Calculated properties

When the (0001) facet of Nb2In2C [R-3m] is calculated with PET-MAD, the energy of the H2 dissociation transition state, optimised and evaluated with a machine-learned interatomic potential is 0.86 eV and the E_ads(dissociated H2, adjacent fragments, MLIP//MLIP) is 0.36 eV.
We ran r2SCAN on BiUO [P4/nmm] and found that its computed energy gap is 0.00 eV.
When BaPS4 [P-1] is calculated with r²SCAN+rVV10, the cell volume per atom is 29.4 Å^3/atom.
We ran PBEsol on SiO2: α-quartz with 1 Al, 1 C and 3 H added, and 2 Si removed, in charge state −1, structure 136bd1 and found that its total energy change from the initial state is -0.24 eV.